Calculated properties

| formula | symmetry | theory | V/N [A^3/atom] |
|---|---|---|---|
| orthorhombic ZrMoN2 | Pnma | r2SCANh | 10.9 |
| Zr27Ti26GeC54 | P-1 | DFT-r2SCAN | 11.6 |
| cubic Ni27AlSi26 | Pm-3m | DFT-r2SCAN | 11.0 |
| hexagonal MgV36Rh17C18 | P-6m2 | DFT-r2SCAN | 11.4 |
| monoclinic Ba7ZnTa16O48 | Cm | B3LYP | 15.9 |
| AgHg2GaSe4 | I-42m | r2SCAN+rVV10 | 26.7 |
| monoclinic Th2Re2Si2C | C2/m | DFT-r2SCAN | 18.5 |
| VFe4Co | P4/mmm | DFT-r2SCAN | 11.8 |